According to r2SCAN+rVV10, K3ErSc2Te6 (C2/m) has an effective electron mass in the b direction of 0.53 m₀, an electron effective mass along [100] of 0.54 m₀ and an effective mass of electrons along the ab-plane normal of 1.1 m₀.

At the r2SCAN+rVV10 level, Sr3PbSe4 (Pmmm) shows an effective electron mass in the b direction of 0.079 m₀, an electron effective mass along [100] of 2.3 m₀ and an electron effective mass along c of 14 m₀.

According to r2SCAN+rVV10, C10H10Cl4CuN2S (P-1) has an effective mass of electrons at an angle of 2° to [110] of 35 m₀.

At the r2SCAN+rVV10 level, monoclinic Cl4F2K2Pa (C2/m) shows an effective electron mass in the b direction of 3.0 m₀.

According to r2SCAN+rVV10, C10H7BF2 (P21/c) has an electron effective mass along c of 4.7 m₀.

According to r²SCAN, orthorhombic InO5RhSr2 (Cmc2_1) has an effective electron mass in the b direction of 0.43 m₀, an electron effective mass along [100] of 1.1 m₀ and an electron effective mass along c of 1.1 m₀.

According to r2SCAN+rVV10, monoclinic C20H17N3 (P2_1) has an electron effective mass along [100] of 3.5 m₀, an effective electron mass in the b direction of 8.7 m₀ and an effective mass of electrons along the ab-plane normal of 15 m₀.

According to r²SCAN, CsIO4 (Pnma) has an effective electron mass in the b direction of 0.77 m₀, an electron effective mass along c of 0.81 m₀ and an electron effective mass along [100] of 0.85 m₀.

According to r2SCAN+rVV10, C12H8Cl2N2O4S (P-1) has an electron effective mass at 2° from the a axis of 6.7 m₀.

At the r²SCAN level, orthorhombic F7K2Ta (Pnma) shows an effective electron mass in the b direction of 9.6 m₀.

According to r2SCAN+rVV10, monoclinic C2H7N4O5PZn (P2_1/c) has an electron effective mass along c of 3.1 m₀, an effective electron mass in the b direction of 12 m₀ and a me* (⊥ bc) of 30 m₀.

According to r²SCAN, monoclinic CrLi3Np2Se6 (C2/m) has an effective mass of electrons at an angle of 4° to [101] of 0.76 m₀, an effective mass of electrons at an angle of 6° to [10−1] of 1.5 m₀ and an effective electron mass in the b direction of 1.6 m₀.

According to r²SCAN, orthorhombic AcHf2LiN4 (Cmcm) has an electron effective mass along [100] of 0.22 m₀, an effective electron mass in the b direction of 0.49 m₀ and an electron effective mass along c of 0.62 m₀.

At the r2SCAN+rVV10 level, orthorhombic CuMgRbS2 (Cmme) shows an electron effective mass along c of 0.40 m₀, an effective electron mass in the b direction of 0.47 m₀ and an electron effective mass along [100] of 0.51 m₀.

According to r2SCAN+rVV10, C14H42CdN4O16 (C2) has an effective mass of electrons at an angle of 2° to [101] of 1.5 m₀, an effective electron mass in the b direction of 3.1 m₀ and an electron effective mass along a direction 20° from [001] of 3.9 m₀.

According to r²SCAN, monoclinic Li2Mg3O6Pb (C2/m) has an effective mass of electrons at an angle of 11° to [101] of 0.36 m₀, an effective electron mass in the b direction of 0.47 m₀ and an effective mass of electrons at an angle of 12° to [10−1] of 0.48 m₀.

At the r²SCAN level, rhombohedral B6Sb (R-3m) shows an in-plane electron effective mass m*ab of 0.18 m₀ and an electron effective mass along c of 0.39 m₀.

According to r2SCAN+rVV10, monoclinic HgS3SbTl (P2_1/m) has an effective electron mass in the b direction of 0.15 m₀, a conduction-band effective mass at 15° from the normal to the (001) plane of 1.0 m₀ and an electron effective mass at 15° from the a axis of 1.7 m₀.

According to r2SCAN+rVV10, orthorhombic AgCsTe3U (Cmcm) has an electron effective mass along c of 1.5 m₀ and an electron effective mass along [100] of 1.8 m₀.

At the r²SCAN level, Y4PdO7 (P-1) shows an electron effective mass along a direction 2° from [001] of 0.66 m₀, an effective mass of electrons at an angle of 23° to [1−10] of 1.9 m₀ and an effective mass of electrons (23° from the normal to the a–c plane) of 13 m₀.

At the r2SCAN+rVV10 level, monoclinic As2F8Zn (C2/c) shows an effective electron mass in the b direction of 0.70 m₀, an electron effective mass along a direction 8° from [001] of 1.1 m₀ and an electron effective mass m* along a direction tilted 8° from the reciprocal axis a* of 9.4 m₀.

According to r2SCAN+rVV10, trigonal Br3CsRb2 (P-3m1) has an in-plane electron effective mass m*ab of 0.38 m₀ and an electron effective mass along c of 0.39 m₀.

According to r2SCAN+rVV10, monoclinic ClK3Te (P2_1/m) has an effective mass of electrons at an angle of 19° to [101] of 0.36 m₀, an effective mass of electrons at an angle of 21° to [10−1] of 0.44 m₀ and an effective electron mass in the b direction of 0.47 m₀.

At the r2SCAN+U level, monoclinic CaClFeO2 (C2/m) shows an electron effective mass along [100] of 21 m₀ and an effective electron mass in the b direction of 40 m₀.

According to r2SCAN+rVV10, monoclinic K2MgPu2Se6 (C2/m) has an effective electron mass in the b direction of 9.1 m₀ and an electron effective mass along [100] of 11 m₀.

As measured, As2Se3 (phase not stated) has an electron mass of 0.36 m_e. At the r2SCAN+rVV10 level, As2Se3 (P-3m1) shows an in-plane electron effective mass m*ab of 0.12 m₀ and an electron effective mass along c of 0.47 m₀.

At the r2SCAN+rVV10 level, orthorhombic P2Rb2Ti (Ibam) shows an electron effective mass along c of 1.6 m₀, an electron effective mass along [100] of 2.2 m₀ and an effective electron mass in the b direction of 3.4 m₀.

At the r2SCAN+rVV10 level, monoclinic EuK5P4Ta (Cc) shows a conduction-band effective mass at 6° from the normal to the (001) plane of 2.3 m₀, an effective electron mass in the b direction of 5.9 m₀ and an electron effective mass at 6° from the a axis of 7.9 m₀.

According to r²SCAN, CsLi6IrO6 (R-3m) has an in-plane electron effective mass m*ab of 11 m₀ and an electron effective mass along c of 20 m₀.

At the r²SCAN level, NiRhIO6 (P-31c) shows an in-plane electron effective mass m*ab of 1.9 m₀ and an electron effective mass along c of 1.8 m₀.

At the r2SCAN+rVV10 level, monoclinic C5H6O2S3Se (P2_1/c) shows an effective electron mass in the b direction of 2.6 m₀ and an electron effective mass along c of 2.9 m₀.

According to r2SCAN+rVV10, monoclinic N2NiSe2 (C2/m) has an electron effective mass along [100] of 0.53 m₀, an effective electron mass in the b direction of 0.55 m₀ and an effective mass of electrons along the ab-plane normal of 8.8 m₀.